Simulation summary

the gas-phase dissociative ionization e⁻ + [AlBr3]2 → AlBr3⁺ + AlBr3 + 2 e⁻ by ωB97M-V//ωB97X-D3(BJ) (remark: not checked against measurements) => thermochemical threshold at 0 K 11.67 eV
CoSi2 (Fm-3m), fluorite structure, (001)[110] shear, other stress components relaxed by DFT-PBEsol (remark: the same calculation in r2SCAN missed its lab check; in r2SCAN an instability sets in before the peak) => τ_ideal (true shear stress, first peak) 25.2 GPa
gaseous SnCl2(OH), name: dichloro(hydroxo)tin by binary-encounter-Bethe (BEB) theory on Hartree-Fock orbitals with an ωB97M-V threshold (remark: not checked against measurements) => total ionization cross section at an incident electron energy of 10 eV 0.0476 Å², total ionization cross section at an incident electron energy of 12 eV 0.238 Å², total ionization cross section at an incident electron energy of 15 eV 1.30 Å², total ionization cross section at an incident electron energy of 20 eV 3.96 Å², total ionization cross section at an incident electron energy of 30 eV 7.55 Å², total ionization cross section at an incident electron energy of 50 eV 10.5 Å²
intermediate in the aqueous cleavage of the Si-C bond of Si(OH)3-C(SiH3)3 (a cluster model of SiC or SiCO) by F⁻, 3 further explicit waters, etchant at 1 mol/L, associative path; at this point: adduct by ωB97M-V/SMD//B3LYP-D4 => WBI(Si–C_leaving) 0.67, IAO charge on the central Si atom 1.81 e, intrinsic atomic orbital (IAO) charge of the departing carbon -1.44 e, Wiberg bond index (WBI) for the new Si-F bond 0.44
SiI3OH adsorbed on Si-terminated Mo5Si3(110) by optB88-vdW//rev-vdW-DF2 (remark: the same calculation in rev-vdW-DF2 missed its lab check) => adsorption energy E_ads (negative = bound) -1.08 eV, E_form using H2O, SiH4, HI and H2 gases as references -3.98 eV
GaAs, complex of a vacancy on the Ga sublattice and a N dopant on an As site, charge -2, spin 1/2, about C1 symmetry, nucleus: Ga with 4 As at 2.44 to 2.47 Å, 2.44 Å from the atom with the most spin by DD-PBE0 on HSE06 geometries => atomic spin population (Voronoi partitioning) 0.009 electrons
gaseous SiHFCl, name: chlorofluorosilyl radical by ωB97M-V without VV10//ωB97X-D3(BJ) (remark: not checked against measurements) => orientationally averaged static electronic polarizability 6.41 Å³
monoclinic HfO2, native O interstitial, spin magnetic moments of 1 and 0 μB in charge states -1 and -2, respectively by HISS (remark: one charge is never the lowest (negative U); such values missed their lab check) => E_rel (q = -1, from the q = -2 geometry) 1.73 eV, SHR in charge state -1, from the geometry of charge state -2 59, accepting-mode phonon energy ħΩ for charge state -1, along the -1/-2 configuration coordinate 26 meV, E_rel (q = -2, from the q = -1 geometry) 2.04 eV, SHR in charge state -2, from the geometry of charge state -1 66, accepting-mode phonon energy ħΩ for charge state -2, along the -1/-2 configuration coordinate 28 meV
amorphous In2O3, O atom (bonded to 3 In; to 4 In without the defect; 2.97 Å from the defect) at an O vacancy holding one H (charge +1; as H on metal; the missing O was bonded to 3 In; nearest metals In at 1.6 Å, In at 2.2 Å, In at 2.4 Å, In at 3.1 Å and In at 3.8 Å) by HSE06 on r2SCAN geometries (remark: such values missed their lab check; a learned potential made the glass; includes a lasting rearrangement of the glass) => nuclear quadrupole coupling constant C_Q of ¹⁷O 4.06 MHz
Si(111) surface with all other surface sites capped by H, reaction SiH3CH3(g) → SiH2CH3* + H* (dissociative adsorption) at two neighbouring top atoms (bare Si and bare Si), 1.15 nm² simulation cell by transition-state theory on rev-vdW-DF2//r2SCAN+rVV10 (remark: r2SCAN+rVV10 missed its lab check on barriers) => log10(rate/s⁻¹) per free site from the gas at 1 Torr, 400 °C 4.3, log10(rate/s⁻¹) per free site from the gas at 1 Torr, 600 °C 3.8, log10(rate/s⁻¹) per free site from the gas at 1 Torr, 800 °C 3.6, log10(rate/s⁻¹) per free site from the gas at 1 Torr, 1000 °C 3.4, log10 k_ads→TS (k in s⁻¹) at 400 °C 10.9, log10 k_ads→TS (k in s⁻¹) at 600 °C 11.1
AlH(N(CH3)3) adsorbed on Rh(111) by r2SCAN+rVV10//rev-vdW-DF2 (remark: the same calculation in rev-vdW-DF2 missed its lab check; the slab's lower magnetic state isn't used) => ΔE_form (ref. Al(s), CH4(g), NH3(g), H2(g)) -0.57 eV
non-crystalline In-Ga oxide of metal composition In:Ga = 1:1, Ga atom (bonded to 6 O at 1.88 to 2.17 Å), quenched structure 3, no defects by LAK on r2SCAN geometries (remark: such values missed their lab check; a learned potential made the glass) => ⁷¹Ga quadrupole coupling constant (C_Q) 23.5 MHz